Calculated properties

Q: What does LDA give for SnSi3C2Ge2 (Pmm2) (+2.4% biaxial strain in the (001) plane)?
A: The mean density of states in a window of roughly ±0.2 eV centred on E_F is 0.218 states/eV per atom.

Q: What does BLYP+D3(BJ) give for Ba2MgBr6 (P-3m1) (remark: doubtful: it includes the strain energy of another functional's geometry)?
A: The formation enthalpy is -2.4 eV per atom.

Task: estimate the LDA result for HfZrS3Se (P3m1, No. 156).
Answer: theoretical direct gap E_g,dir 0.945 eV

Q: What does LDA give for AlInPSb (R3m, No. 160) (biaxial ε_∥ = +1%, (0001) plane)?
A: The frequency of the lowest Γ-point optical mode (negative values denote imaginary frequencies) is 52.15 1/cm.

Q: What does r2SCAN give for Ir3Rh (C2/m) (+2.25% shear strain between [100] and [010])?
A: The mean density of states in a window of roughly ±0.2 eV centred on E_F is 0.925 states/eV per atom.

Q: What does AM05 give for a 2D sheet of MoS2?
A: The frequency of the lowest Γ-point optical mode (negative values denote imaginary frequencies) is 287.1 1/cm.

Q: What does r2SCAN give for Co3MnLi4O8 (R-3m, No. 166) (remark: doubtful: it includes the strain energy of another functional's geometry)?
A: The formation enthalpy is -1.7 eV per atom.

Q: What does LDA give for Co7Mo3Nb3 (R3m, No. 160) (under uniaxial strain of -1% in the [0001] direction)?
A: The avg. transverse strain ε_T is 0.262 %.

Task: estimate the r2SCAN result for HfAl2PbO6 (R32, No. 155).
Answer: unit-cell parameter a 5.284 Å, unit cell dimension c 12.90 Å, density 8.555 g/cm³ and mean nearest-neighbour distance 1.968 Å

Q: What does r2SCAN give for In2NSb (Cm, No. 8) (under uniaxial strain of -2.4% in the [100] direction)?
A: The theoretical band gap is 0.0 eV.

Task: estimate the revPBE result for antifluorite SnMg2 (shear strain of +4.5% between the [001] and [110] directions).
Answer: mean density of states in a window of roughly ±0.2 eV centred on E_F 0.097 states/eV per atom

Task: estimate the r2SCAN result for TlMn2V (Fm-3m, No. 225) (keeping the VMn2Al lattice) (remark: doubtful).
Answer: mean density of states in a window of roughly ±0.2 eV centred on E_F 0.560 states/eV per atom, average band velocity magnitude at E_F 3.651 10⁵ m/s, spin polarisation near the Fermi level -15.40 %, G_VRH 48.35 GPa, aggregate Young's modulus Y (VRH) 133.3 GPa and elastic stiffness c11 203.6 GPa